Calculated properties

Al3 Ni2 Ta1 (P4/mmm)
functional: PET-OMat-S (machine-learned potential)
formation energy: -0.5 eV/atom

As2 Ge3 P1 (C2/m), 2D form, 1L
functional: rVV10
calculated smallest direct gap: 1.430 eV

S4 Sn1 Zr1 (C2/c)
functional: TM
hole mass (harmonic mean over directions): 1.030 m_e

Mo1 Se8 Ta2 W1 (P3m1), S<sub>Se</sub> defect (site 1 of 8), on 1 of 24 sublattice sites
functional: r2SCAN+D3(BJ)
density of states within about 0.4 eV of the Fermi level: 0.339 states/eV per atom

In2TeSe (P63mc), sheet, 1 layer
functional: vdW-DF2
remark: doubtful
electron affinity: 5.4 eV

Ga1 In9 Pb2 (Pmmm)
functional: DFT-PBEsol
volume: 26 Å³/atom

Au5In2Sb2 (P-3m1), (11-20) surface, 8.2 Å film
functional: DFT (r2SCAN)
density of states within about 0.2 eV of the Fermi level: 0.399 states/eV per atom

Al1 Cr4 Cu1 Se8 (F-43m)
functional: mBJ
largest spin moment on one atom: 2.866 μB